formula, symmetry, case, functional, result
Be2Sb2O7, P-1, -, DFT-HSE06, computed band gap Eg 3.11 eV
(112̄)-oriented ClO₄PSn surface, C2/c, -, DFT-r2SCAN, surface energy γ 0.75 J m⁻²
AlB₂₄Ga₅Mo₁₂Ta₆, P6̄2m, -, DFT-r2SCAN, formation energy -0.50 eV atom⁻¹
Fe3Ge, Pm-3m, "double counting: fixed, bands: r2scan, kelvin: 600", "r2SCAN+DMFT at 600 K with a fixed double counting, paramagnetic", DMFT-calculated electronic gap of the paramagnet 0.0 eV; maximum single-axis long-lived local moment of the paramagnetic phase from DMFT 1.67 Bohr magnetons; largest equal-time local moment ⟨m_z²⟩^(1/2) from dynamical mean-field theory (DMFT) 2.27 Bohr magnetons
Cs4SnTe4, I-42m, -, the RPA on the volume (on r2SCAN's orbitals), volume in the random-phase approximation 49.61 Å³/atom
CoBO3, R-3c, -, DFT-r2SCAN, mass per unit volume 5.01 g/cm^3; E_hull (compound itself excluded from the hull) 42 meV/atom; cohesive energy 5.78 eV atom⁻¹
BiCu₂V, I4/mmm, -, r2SCAN+rVV10, total magnetic moment per atom 0.00 μ_B/atom
BaTiAs2, C2/c, -, DFT-r2SCAN, total magnetic moment per atom 0.00 μ_B/atom
BiCuO₄Ti, Pc, -, r2SCAN+rVV10, formation energy -2.04 eV atom⁻¹
CrCoIrPdPtZn3, P4mm, -, DFT-r2SCAN, mass per unit volume 12.42 g/cm^3; cohesive energy 4.02 eV atom⁻¹; electronic DOS g(EF) 0.351 per eV per atom
BeGe₂Sb₄Zn, I4̄2m, -, DFT-r2SCAN, shear modulus of elasticity 35 GPa; Young's modulus 88 GPa
CdHfLi₂MgO₅, Cm, -, DFT-r2SCAN, bulk modulus B0 129 GPa
TiIr2O7, P21/c, -, r2SCAN+rVV10, mass per unit volume 8.44 g/cm^3; E_hull (compound itself excluded from the hull) 85 meV/atom; cohesive energy 5.53 eV atom⁻¹; electronic DOS g(EF) 0.36 per eV per atom
MoN₆Tc₂Zn₂, P1, -, DFT-r2SCAN, V/N 10.3 Å³/atom
CdPt₄Th₅, P4/m, -, DFT-r2SCAN, bulk modulus B0 115 GPa
Pb₂Sb, P3̄m1, NM calculation, r2SCAN+rVV10, mass per unit volume 9.24 g/cm^3; cohesive energy 2.98 eV atom⁻¹; electronic DOS g(EF) 0.499 per eV per atom
In2Ge2Te5, P1, -, r2SCAN+rVV10, V/N 32.0 Å³/atom
LiNi3O6, C2/m, -, r2SCAN+U+rVV10, formation energy -1.03 eV atom⁻¹
InPt₄Y, Cmc2₁, -, DFT-r2SCAN, mass per unit volume 14.98 g/cm^3; E_hull (compound itself excluded from the hull) 86 meV/atom; cohesive energy 5.70 eV atom⁻¹; electronic DOS g(EF) 0.36 per eV per atom
KMn4F12, R-3, -, r2SCAN+U, maximum local magnetic moment 4.13 Bohr magnetons; magnetisation μ0M 0.80 T; E(lowest non-FM order) − E(FM) 40 meV per magnetic atom
BeCN₂, R3̄m, -, DFT-HSE06, computed band gap Eg 4.80 eV
Bi₂CrS₆Sb, P2₁/c, -, r2SCAN+rVV10, mass per unit volume 5.68 g/cm^3; E_hull (compound itself excluded from the hull) 48 meV/atom; cohesive energy 3.54 eV atom⁻¹
GeNb₂O₆, Cc, NM calculation, DFT-r2SCAN, formation energy -2.53 eV atom⁻¹
Cu3Be2O5, P-4m2, -, r2SCAN+U, maximum local magnetic moment 0.65 Bohr magnetons; magnetisation μ0M 0.00 T; E(lowest non-FM order) − E(FM) -22 meV per magnetic atom